Simulation summary

Within HSE06 (partly with r2SCAN force constants) + T-matrix and Boltzmann transport, interstitial Fe in α-Al2O3 [R-3c] (charge +1, 3 unpaired electrons, no free-carrier scattering, 1e20 defects/cm³, 300 K, relaxation-time approximation) (remark: the same calculation in r2SCAN missed its lab check on dopants that give free carriers; the defect's scattering is probably a little low; leaves out scattering by the defect's spin or reorientation) is found to have a cut-off frequency below which phonon modes account for 50% of the lattice heat conduction of 3.9 THz and a phonon mean free path Λ corresponding to a normalized cumulative thermal conductivity of 50% of 49 nm.

Within r2SCAN, the complex formed by substitutional Ga on the Si site and substitutional B on the Si site in 4H-carborundum [P6_3mc, hexagonal] (4H polytype, 0 charge state, Si site with 4 C neighbors at 1.89–1.90 Å) is found to have an atoms-in-molecules (AIM) charge of one carbon atom 1.2 Å from the defect's center of -2.23 e, an atoms-in-molecules (AIM) charge of one carbon atom 2.3 Å from the defect's center of -2.61 e, a Bader charge of one C atom 2.4 Å from the defect center (lower value of the 2 types at that distance) of -2.58 e, an average Bader charge of 2 C atoms 2.4 Å from the defect center (higher-valued of 2 types at that distance) of -2.50 e, a mean Bader charge per atom for 2 Si atoms lying 2.6 Å from the defect center of 2.75 e and an atoms-in-molecules (AIM) charge of one silicon atom 2.7 Å from the defect's center of 2.74 e.

Within rev-vdW-DF2, an ordered monolayer of the alcohol C18H38O (R-OH → RO* + H*, R = octadecyl, H* on a surface anion) on pristine (010) surface of β-Ga2O3 (surface density 2.91 molecules per nm², 2 in each cell) (remark: this kind of calculation missed its lab check; such tilts were far too large) is found to have an avg. tail tilt vs. surface normal of 58.5 deg.

Ta-O bond breaking by H2O in the water-solvated TaO(OH)2-OTaO(OH)2 cluster model of Ta2O5 (no additional explicit waters, 1 M etchant, hydrolysis path) was studied in PBE0-D3(BJ)/SMD//B3LYP-D4 (remark: this method missed its lab check; the metal has fewer neighbors than in many solids, so may react far more easily than its film; the metal may hold too few waters; ωB97M-V's barriers on metals are below measured ones; forms with a further bridge, which can be much lower, were left out), where its Gibbs free energy of activation ΔG‡ at 25 °C for the greatest climb from the reactants or any previously reached minimum equals 44.3 kJ mol⁻¹ and its log10 of the pseudo-first-order Eyring rate constant per bond in s⁻¹ at 25 °C in pure water equals 5.0.

the 7-cation-layer free-standing (0001) slab of hexagonal wurtzite AlN (P63mc) (2×2 periodicity with 3 × (OH⁻ on the positive-polarization face + H⁺ on the negative-polarization face), Lu_Al doping of 1 per 33 Å² cell in the middle layers) was studied in r2SCAN+rVV10 (remark: not checked against measurements), where its average effective coordination number (ECN) of lutetium atoms equals 4.0, its ⟨d_bond⟩ of Lu equals 2.088 Å, its average Bader charge of Lu equals 1.80 e and its mean change of the bond vectors well away from the dopants equals 0.01 Å.

An O atom (bonded to 3 In and 1 Ga; 2.66 Å from the defect) at an O vacancy holding one H (charge +1; as H on metal; the missing O was bonded to 2 In and 2 Ga; nearest metals Ga at 1.9 Å, In at 2.3 Å, Ga at 2.4 Å, In at 2.5 Å and Ga at 3.4 Å) in amorphous indium-gallium oxide (3:1 In:Ga) was studied in r2SCAN (remark: such values missed their lab check; a learned potential made the glass; the structure isn't a minimum in HSE06; includes a lasting rearrangement of the glass), where its electric quadrupole coupling constant C_Q of the O-17 nucleus equals -4.05 MHz and its electric-field-gradient (EFG) asymmetry η equals 0.49.

the post-reaction complex of the ligand exchange Rh(CH2CHCH2)3 + GeH4 → RhH(CH2CHCH2)2 + GeH3CH2CHCH2 in the gas phase (singlet spin state) was studied in ωB97X-D3(BJ), where its interatomic distance R(Rh-C) for the bond cleaved during the reaction equals 2.23 Å, its rhodium-carbon bond order from Mayer analysis for the bond that the reaction breaks equals 1.03, its interatomic distance R(Ge-H) for the bond cleaved during the reaction equals 2.69 Å, its germanium-hydrogen bond order from Mayer analysis for the bond that the reaction breaks equals 0.04, its separation of the rhodium and hydrogen atoms between which the reaction forms a bond equals 1.57 Å and its Mayer bond index of the Rh-H bond that the reaction creates equals 0.74.

Within r2SCAN+rVV10//rev-vdW-DF2, gaseous Sn3(Me)6S3 in the saturated vapor over solid Sn3(Me)6S3 (crystal type: molecular, space group: P43212, formula units per primitive cell: 4) (remark: the same calculation in rev-vdW-DF2 missed its lab check on differences between like compounds; melting and decomposition are ignored) is found to have a mole fraction x at the 1 Torr vapor-pressure temperature of 1.

Within BEEF-vdW on rev-vdW-DF2 geometries, an ordered monolayer of the carboxylic acid C12H25NO2 (R-COOH → RCOO* + ½ H2, R = 11-aminoundecyl) on clean Ir(111) (surface density 5.24 molecules per nm², 1 in each cell) (remark: not checked against measurements; a thicker slab probably binds a little more strongly) is found to have a ΔE_rxn per molecule (vs uncoated surface + gas, negative if favourable) of -1.00 eV.

The band of the bend of OH bonded to Si (mixed with the rock of CH3 bonded to C; rock of CH2 bonded to C and N; the higher in wavenumber of 2 such; 2 modes per cell) at the reacting site after the step O-H* + SiMe3(NEt2) → O-SiMe2(NEt2)* + CH4 on amorphous SiO2 with 4.1 OH per nm² (1.5 nm² cell) was studied in PBEsol (remark: not checked against measurements; one small patch, and a learned potential made the glass; the product may have lower forms), where its per-cell infrared absorption intensity for light polarized normal to the surface equals 28 km/mol.

cubic CoFe (equiatomic cobalt-iron) [Pm-3m, cubic] ([110] tensile deformation with full transverse and shear relaxation) was studied in PBEsol (remark: not checked against measurements; approximate; only a few wavevectors were tested), where its ideal strength (true stress, limited by elastic instability) equals 30.1 GPa and its tensile engineering strain at first instability equals 13.4 %.

Substitutional Li on the B site in monoclinic Al7BN8 [Cm, monoclinic] (alloy with ordered site occupancies) was studied in r2SCAN, where its number of unpaired electrons in the +4 charge state equals 0.0, its number of unpaired electrons in the -1 charge state equals 1 and its number of unpaired electrons in the -2 charge state equals 0.0.

The complex formed by substitutional Ta on the Hf site and substitutional Mg on the Hf site in monoclinic hafnium(IV) oxide [P2_1/c, monoclinic] (global-minimum configuration found for each charge state) was studied in DD-r2SCAN (remark: not checked against measurements), where its algebraically smallest eigenvalue of Pij, the elastic dipole tensor, in the -1 charge state with EF at the valence-band edge (positive if the crystal expands) equals -9.2 eV, its elastic dipole tensor, middle principal component, q = -1, EF at VBM, positive if the defect expands the lattice equals -4.7 eV and its highest principal component of the elastic dipole tensor, P_max (charge state -1, Fermi level at the valence band maximum, positive for expansion of the host) equals -1.5 eV.

Within r2SCAN, a Ga atom (bonded to 5 O; 3.28 Å from the defect) at an O vacancy with one H 2.6 Å away (charge -1; as H on metal; the missing O was bonded to 1 Ga and 3 Zn; the metals nearest to the vacant site are Ga at 1.5 Å, Zn at 1.7 Å, Zn at 1.8 Å, Zn at 3.0 Å and Ga at 3.3 Å) in amorphous In-Ga-Zn oxide (In:Ga:Zn = 1:3:2) (remark: such values missed their lab check; a learned potential made the glass; metals trap two of the electrons, and in HSE06 such forms are almost never as stable as charge +1) is found to have a C_Q (e²qQ/h) of ⁷¹Ga of -10.6 MHz and an electric-field-gradient (EFG) asymmetry η of 0.79.

the reaction MoBr4* → MoBr3* + Br* on Si-terminated tetragonal MoSi2(112) precovered with 6.5 CH3 per nm² (slab area 1.24 × 10⁻¹⁴ cm² per cell) was studied in rev-vdW-DF2 (remark: this method missed its lab check on clean surfaces' barriers; the layer has a lower arrangement that the search missed; the surface itself rearranges; the layer rearranges into a higher form than its reference, and a lower one may exist; may include a further rebuilding of the surface; it binds differently on the clean surface), where its difference in gas-referenced transition-state energy between the covered and clean surfaces (covered − clean) equals 3.54 eV.

Within r2SCAN on HSE06 geometries, an oxygen divacancy in tetragonal ZrSiO4 (zirconium(IV) silicate) [I4_1/amd, tetragonal] (charge +1, spin 1/2, about C2v symmetry, nucleus: Si with 2 O at 1.65 Å, with the most spin) is found to have a Voronoi atomic spin population ρ of 0.355 electrons.

An In atom (bonded to 6 O at 2.04 to 2.43 Å) in amorphous mixed oxide of indium, gallium and zinc in the atomic proportions 10:1:1 (undefected host, quenched structure no. 6) was studied in HSE06 on r2SCAN geometries (remark: such values missed their lab check, which had only other elements; a learned potential made the glass), where its indium-115 quadrupolar coupling C_Q equals -284 MHz.

Within DD-PBE0 on HSE06 geometries, Mg on Zr's site next to a vacancy of O in monoclinic ZrO2 [P21/c] (charge -1, spin 1/2, on the O site with 3 Zr at a mean 2.09 Å, about C1 symmetry, nucleus: Zr with 6 O at 2.05 to 2.26 Å, 3.43 Å from the atom with the most spin) (remark: not checked against measurements) is found to have a quadrupolar coupling constant of ⁹¹Zr of -44.6 MHz.

Zn interstitial in amorphous SiOCN with an H content of 11% (midgap Fermi level) was studied in PBEsol on r2SCAN geometries (remark: not checked against measurements; the glass is a bond-switching model; no lower charge was tried), where its most stable charge state equals 0.00 e.

Within PBEsol on HSE06 geometries, Pt on Ge's site in diamond-cubic Ge [Fd-3m] (at the measured lattice, charge +1, spin 1/2, about C3v symmetry, nucleus: Ge with 4 Ge at 2.45 Å, 8.05 Å from the atom with the most spin, mean of 3 alike) (remark: sensitive to the k-mesh) is found to have a Voronoi atomic spin population ρ of 0.008 electrons.

the gas-phase dissociation Mo(CO)5(SMe2) → Mo(CO)4(SMe2) + CO was studied in ωB97M-V//ωB97X-D3(BJ) (remark: not checked against measurements), where its dissociation energy at 0 K equals 1.47 eV.

Within r2SCAN+rVV10//rev-vdW-DF2, the reaction Si3H8* → SiH3SiHSiH3* + H* on Si-terminated MnP-type RhSi(011) (axes b < a < c) precovered with 4.4 CH2CHCH2 per nm² (slab area 1.58 × 10⁻¹⁴ cm² per cell) (remark: not checked against measurements; the layer rearranges into a higher form than its reference, and a lower one may exist; a pose with a barely broken bond is lower; an adsorbed state may be short-lived) is found to have a surface reaction energy ΔE, each adsorbate in its own cell of -0.75 eV.

Interstitial N diffusion in hexagonal Ti5Si3 (pentatitanium trisilicide) [P6_3/mcm, hexagonal] (along [001], the fastest diffusion direction, p(NH3) = p(H2) = 1 bar, assuming a dilute solution and no compound formation) was studied in r2SCAN+rVV10 + harmonic transition-state theory on rescaled r2SCAN geometries and vibrations (remark: not checked against measurements; beyond the dilute limit, so only a formal value), where its log10 P (permeability in atoms/m/s, T = 100 °C) equals 25.4, its log10 P (permeability in atoms/m/s, T = 400 °C) equals 24.3 and its log10 P (permeability in atoms/m/s, T = 800 °C) equals 24.1.

The complex formed by substitutional Si on the Ga site and substitutional Mn on the Ga site in wurtzite gallium mononitride [P6_3mc, hexagonal] (charge +1, spin 2, about Cs symmetry, nucleus: Ga with 4 N at 1.94 to 1.95 Å, 3.2 Å from the atom with the most spin, mean of 2 alike) was studied in r2SCAN on HSE06 geometries, where its Voronoi atomic spin population ρ equals 0.012 electrons.